Calculated properties

## GeSc2Te4, Sb substituting for Ge in a sheet, 1 in 4
r2SCAN results
largest local magnetic moment (spin contribution): 0.230 μ_B